Within r²SCAN, an O atom (bonded to 2 Ga and 1 Zn; 2.78 Å from the defect) at interstitial H (charge +1; as a hydroxyl; nearest metals Zn at 2.4 Å, Ga at 2.5 Å, Ga at 2.6 Å, In at 2.8 Å and In at 3.0 Å) in amorphous InGaZnO4 of low density (4.75 g/cm³) (remark: such values missed their lab check; a learned potential made the glass; includes a lasting rearrangement of the glass) is found to have a quadrupole coupling C_Q of ¹⁷O of 5.26 MHz and a field-gradient asymmetry η of 0.54.